{"formula": "InGaZnO4 quenched into the amorphous state at 3 K ps⁻¹", "case": "metal atom (of those within 4 Å) whose 1s level changes most at interstitial H (charge +1)", "xc": "r2SCAN ΔSCF", "remark": "not checked against measurements; a learned potential made the glass; some sites include a lasting rearrangement of the glass", "scatter (1σ) of the core-level Ga 2p binding-energy shift (over 8 sites where that is Ga) [eV]": 0.33, "scatter (1σ) of the core-level In 3d binding-energy shift (over 18 sites where that is In) [eV]": 0.23}
{"formula": "amorphous In-Ga-Zn oxide (In:Ga:Zn = 3:2:1)", "case": "metal atom (of those within 4 Å) whose 1s level changes most at an O vacancy (charge +2)", "xc": "r2SCAN ΔSCF", "remark": "not checked against measurements; a learned potential made the glass; some sites include a lasting rearrangement of the glass", "scatter (1σ) of the core-level Ga 2p binding-energy shift (over 9 sites where that is Ga) [eV]": 0.49}
{"formula": "amorphous In-Ga-Zn oxide (In:Ga:Zn = 4:1:1)", "case": "nearest metal to an H on metal at an O vacancy holding one H (charge -1; with two electrons trapped on metals)", "xc": "HSE06 ΔSCF on r2SCAN geometries", "remark": "not checked against measurements; a learned potential made the glass; most sites may ionize in a larger cell; some sites aren't minima in HSE06; most sites are probably less stable than at charge +1", "scatter (1σ) of the core-level Ga 2p binding-energy shift (over 4 sites where that is Ga) [eV]": 0.10}